With one-shot HSE06 on r2SCAN+rVV10 orbitals and geometries, we obtain for a substrate-free Hf0.5Zr0.5O2 film 6 cation layers thick, cut parallel to the (110) plane of the tetragonal P42/nmc crystal (orientation given in the axes of a 3.6 × 3.6 × 5.2 Å cell, Hf planes alternating with Zr planes, 2 HCl per surface, in-plane cell area 26 Å²) (remark: not checked against measurements) an energy of the uncleaved crystal above the bulk monoclinic phase (space group P21/c) of 125.9 meV per cation. With HSE06 ΔSCF on r2SCAN+rVV10 geometries, we obtain for a C atom (in C4H10Al; bonded to 2 H, C and Al; C-C 1.53 Å, C-Al 1.97 Å) of reacted AlEt3 (split into C4H10Al (on O) and C2H5 (on Ga)) on clean amorphous InGaZnO4 (adsorption density 0.86 nm⁻²) (remark: its lab check passed, but had no case like this; one small patch, and a learned potential made the glass; other products may be lower) a C 1s core-electron binding energy (CEBE) from the adsorbate-free substrate's vacuum level on a scale anchored to one measured line of 288.75 eV. Calculations on OH on O-precovered Ir(111) (7.8 O/nm²) (in-plane cell area 1.03 nm²) with RPBE//rev-vdW-DF2 (remark: the same calculation in rev-vdW-DF2 missed its lab check on clean surfaces) yield a formation energy referenced to gas-phase H2O and H2 of 1.03 eV and a change in adsorbate binding energy from the clean surface (positive = weakened, negative = strengthened) of 0.36 eV. With scalar-relativistic r2SCAN, we obtain for a pair of neutral Cl and Hg atoms in vacuum (Φ = V/V_C, with V_C the bare-nucleus Coulomb repulsion, lowest electronic state found) (remark: not checked against measurements) a screening function at r = 2.2 Å of -0.000120. Calculations on the N_i–O_i center in 4H-SiC (4H polytype, charge +1, Cs symmetry, local vibrational mode: the highest of 5 found about its light atoms) with HSE06 at r2SCAN's lattice yield a mode frequency (harmonic) of 1360 cm-1. Calculations on Li adatom on a free-standing GaS monolayer containing a single top-layer S vacancy with HSE06+rVV10 on r2SCAN+rVV10 geometries (remark: the same calculation in r2SCAN+rVV10 missed its lab check) yield a saddle-point energy for permeation relative to the free atom of -0.56 eV and an energy of the penetration transition state referenced to the adatom on the pristine sheet of 0.62 eV. Calculations on polar orthorhombic (Pca21) ZrO2 with Sb on 6.25% of the cation sites and compensating vacancies on 1.56% of the O sites (fully relaxed Zr30Sb2O63 supercell, one special quasi-random structure) with PBEsol (remark: not checked against measurements) yield a mean high-frequency relative permittivity of 5.67. Calculations on V_O in beta-Ga2O3 (O site, CN = 3 (Ga), d_avg = 1.91 Å, M = 1 μB (q = +1), 0 μB (q = 0), metastable at q = 0) with DD-r2SCAN (remark: one charge is never the lowest (negative U); such values missed their lab check) yield a photoluminescence linewidth at 0 K for recombination of a conduction-band electron with the defect in charge state +1 of 0.47 eV. Calculations on w-GaN:Y with Y at 8.33% of cation sites ((0001) film with ε_xx = ε_yy = +1% in the film plane, one Ga44Y4N48 SQS supercell, all dipoles reversed together via the layered hexagonal structure) with PBEsol yield a spontaneous polarisation along c, taken as half the switched charge of 122.8 μC cm⁻². With r2SCAN, we obtain for copper at the (10-13)[1-210] symmetric tilt grain boundary in hcp ruthenium (A = 0.67 nm² per solute) (remark: only its sign was checked against measurements; the host has moments that may be an artifact) a Δ(2γ_int) per solute atom in the Rice-Wang model, solute in the as-cleaved position (negative = embrittling) of -0.58 eV and a segregation-induced change in ideal work of fracture per unit area, solute staying at its as-cleaved site of -0.14 J m⁻². Calculations on solid Sn(C10H18P2) (C10H18P2 has SMILES CC(C)(C)C1=PC(C(C)(C)C)=P1) (molecular crystal, SG C2/c, 2 f.u./primitive cell) with r2SCAN+rVV10//rev-vdW-DF2 (remark: the same calculation in rev-vdW-DF2 missed its lab check on differences between like compounds; melting and decomposition are ignored) yield a log10 vapour pressure (Pa) at 25 °C of -2.6, a log10 vapour pressure (Pa) at 75 °C of 0.0, a log10 vapour pressure (Pa) at 125 °C of 1.9, a log10 vapour pressure (Pa) at 175 °C of 3.4 and a solid–vapour equilibrium temperature at 1 Torr of 405 K. With r2SCAN, we obtain for the V_O–V_Si center in low quartz (SiO2) (overall spin moment 0 μB when the defect charge is 0, 1 μB when it is -1, metastable arrangement when it is -1) (remark: this method missed its lab check) a (1-/0) charge transition level above the VBM of 2.60 eV and a (1-/0) charge transition level below the CBM of 4.01 eV.